Crystal, System, Functional, Remark, log10 of the forward rate per vacant site (s⁻¹) from the gas at a reactant partial pressure of 1 Torr and 25 °C, log10 of the forward rate per vacant site (s⁻¹) from the gas at a reactant partial pressure of 1 Torr and 250 °C, log10 of the forward rate per vacant site (s⁻¹) from the gas at a reactant partial pressure of 1 Torr and 600 °C, log10(k/s⁻¹) for barrier crossing from the adsorbed state at 25 °C, log10(k/s⁻¹) for barrier crossing from the adsorbed state at 250 °C, log10(k/s⁻¹) for barrier crossing from the adsorbed state at 600 °C
Si(111) with a single hydrogen atom chemisorbed on each first-layer silicon atom, "etch step (*Si)GeH2F + HCl(g) → *SiH + GeH2ClF(g) (HCl breaking the last Ge-Si back bond), 1.15 nm² slab model", transition-state theory on HSE06-D3(BJ)//r2SCAN+rVV10 with a ωB97M-V cluster correction, r2SCAN+rVV10 missed its lab check on barriers, -22.3, -11.8, -6.1, -17.3, -4.9, 1.7
(101)-oriented α-cristobalite SiO2 with 4.9 single surface silanol groups per square nanometer, "etch step (*O)3TiF + H2O(g) → (*O)2TiF(OH)···*OH (H2O adding across the Ti-O back bond; Ti in place of the reacting Si atom), 1.63 nm² slab model", transition-state theory on rev-vdW-DF2//r2SCAN+rVV10, r2SCAN+rVV10 missed its lab check on barriers, 1.4, 1.7, 1.9, 3.8, 7.8, 9.9